Computed values

Formula & Symmetry & Case & lab value & Method & Theoretical band gap E$_{g}$ [eV] \\
\hline
tetragonal lithium niobate & #99 & - & LiNbO3 (trigonal, R3c): band gap 4.0 eV & HSE06 & 3.40 \\
trigonal ordered In$_{0.75}$Ga$_{0.25}$Se$_{0.75}$S$_{0.25}$ & #156 & under 2 GPa & - & r²SCAN+rVV10 & 0.97 \\